Computed values

* Sc4Hf2AlInC2 in I4/mmm: DFT-PBEsol longitudinal speed of sound in a polycrystal 6.181 km/s, transverse speed of sound in a polycrystal 3.833 km/s, elastic Debye temperature 482.2 K
* ZrTiW in Imma, no. 74: DFT-PBEsol longitudinal speed of sound in a polycrystal 4.623 km/s, transverse speed of sound in a polycrystal 1.968 km/s, elastic Debye temperature 252.4 K